Compound	Symmetry	Case	Method	Seebeck coefficient with 10²¹ holes per cm³ at 600 K from the bands alone [μV/K]	Conductivity mass with 10²¹ holes per cm³ at 600 K [mₑ]	Complexity factor with 10²¹ holes per cm³ at 600 K	Peak power factor with holes at 600 K for 10 fs [μW/(cm K²)]	Peak power factor with holes at 600 K for 10 fs along the best axis [μW/(cm K²)]	Ratio of the best axis's peak power factor with holes at 600 K to the worst axis's at that doping
SbTeI (antimony telluroiodide)	R$\bar{3}$	temperature: 600, bands: hse06, doping: 21	Boltzmann transport at a constant relaxation time (r2SCAN's bands fitted to HSE06's, with spin-orbit coupling)	74	1.77	0.6	15.8	31.4	4.0
IrRh$_{3}$P$_{4}$Te$_{4}$	R3	temperature: 600, bands: hse06, doping: 21	Boltzmann transport at a constant relaxation time (r2SCAN's bands fitted to HSE06's, with spin-orbit coupling)	80	0.51	4.6	46.9	47.7	1.1
Co$_{5}$Ta$_{2}$Ti$_{3}$Li$_{3}$Ge$_{5}$	R3m	temperature: 600, bands: hse06, doping: 21	Boltzmann transport at a constant relaxation time (r2SCAN's bands fitted to HSE06's, with spin-orbit coupling)	177	2.45	2.0	36.1	46.5	2.8
cesium copper oxide (CsCu$_{3}$O$_{2}$)	P$\bar{3}$m1	temperature: 600, bands: hse06, doping: 21	Boltzmann transport at a constant relaxation time (r2SCAN's bands fitted to HSE06's, with spin-orbit coupling)	129	1.36	2.5	35.2	53.0	383.4
AgP$_{2}$ (silver diphosphide)	P2$_{1}$/c	temperature: 600, bands: hse06, doping: 21	Boltzmann transport at a constant relaxation time (r2SCAN's bands fitted to HSE06's, with spin-orbit coupling)	73	0.63	2.8	23.8	27.9	1.5
lithium copper telluride (LiCuTe)	I$\bar{4}$c2	temperature: 600, bands: hse06, doping: 21	Boltzmann transport at a constant relaxation time (r2SCAN's bands fitted to HSE06's, without spin-orbit coupling)	94	0.58	4.9	47.7	51.1	1.1
As$_{2}$S$_{3}$ (arsenic(III) sulfide)	R$\bar{3}$m	temperature: 600, bands: hse06, doping: 21	Boltzmann transport at a constant relaxation time (r2SCAN's bands fitted to HSE06's, with spin-orbit coupling)	129	0.74	6.2	66.8	78.5	1.8
Ni$_{2}$Co$_{3}$Hf$_{5}$Li$_{3}$Ge$_{5}$	C2	temperature: 600, bands: hse06, doping: 21	Boltzmann transport at a constant relaxation time (r2SCAN's bands fitted to HSE06's, with spin-orbit coupling)	200	2.15	3.3	52.3	61.8	1.3